Calculated properties

| crystal | symmetry | case | theory | remark | result |
|---|---|---|---|---|---|
| RuTi | Pm-3m | Nb migration by the vacancy mechanism, on Ru's site, paired with a vacancy of Ru | PBEsol on r2SCAN geometries | not checked against measurements; a structure wasn't relaxed in its final electronic state; an upper bound; activation energies built on it missed their lab check | migration barrier in all three dimensions 4.08 eV; highest saddle-point energy for solute jumps, relative to the most stable solute–vacancy pair 2.53 eV |
| rutile GeO2 | - | Br diffusing interstitially, path: the lowest for long-range travel, charge -1 | DFT-r2SCAN | not checked against measurements | activation energy for migration 1.08 eV |
| Si2 Ta1 | P6_222, #180 | Os diffusion by exchange with a vacancy, on the Ta sublattice, in a pair with one Ta vacancy | RPBE on r2SCAN geometries | not checked against measurements; an upper bound; activation energies built on it missed their lab check | migration barrier in all three dimensions 5.60 eV; highest saddle-point energy for solute jumps, relative to the most stable solute–vacancy pair 4.38 eV |
| WC-type TaN | - | vacancy-assisted diffusion of substitutional Sn on Ta sites, path: the lowest for long-range travel | DFT-PBEsol | not checked against measurements | activation energy for migration 4.13 eV |
| Nb | Im-3m, #229 | Y diffusion by exchange with a vacancy, on the Nb sublattice, in a pair with one Nb vacancy | RPBE on r2SCAN geometries | not checked against measurements | migration barrier in all three dimensions 0.89 eV; highest saddle-point energy for solute jumps, relative to the most stable solute–vacancy pair 0.09 eV; impurity–vacancy binding energy (positive if attractive) 0.93 eV |
| C1 Mo1 | P-6m2, #187 | Y diffusion by exchange with a vacancy, on the Mo sublattice, in a pair with one Mo vacancy | DFT-r2SCAN | not checked against measurements; activation energies built on it missed their lab check | activation energy for migration within the (001) plane 3.44 eV; upper bound on the 3D migration barrier 3.66 eV; highest saddle-point energy for solute jumps, relative to the most stable solute–vacancy pair 1.10 eV |
| Al3 Ni2 | P-3m1, #164 | migration of the Ni vacancy, host-atom diffusion | DFT-r2SCAN | not checked against measurements; the whole cell distorts, so it may depend on the cell's size; activation energies built on it missed their lab check | activation energy for migration within the (001) plane 2.61 eV; upper bound on the 3D migration barrier 2.76 eV |
| C1 Ta1 | Fm-3m, #225 | Be diffusion by exchange with a vacancy, on the Ta sublattice, in a pair with one Ta vacancy | optB86b-vdW on r2SCAN geometries | not checked against measurements; the lowest pair isn't fully relaxed; activation energies built on it missed their lab check | migration barrier in all three dimensions 4.17 eV; highest saddle-point energy for solute jumps, relative to the most stable solute–vacancy pair 4.17 eV |
| Si2 Ti1 | Cmcm, #63 | Cd diffusing interstitially, a < c < b | PBEsol on r2SCAN geometries | not checked against measurements | migration energy along [100] 1.34 eV; activation energy for migration within the (010) plane 1.51 eV; upper bound on the 3D migration barrier 1.89 eV; solution energy at the highest saddle point, relative to bulk Cd 7.00 eV; energy cost of the true interstitial over the most stable form, where it replaces a host atom on its site 0.94 eV; activation energy for migration as a true interstitial, with no stop on a host atom's site 1.71 eV |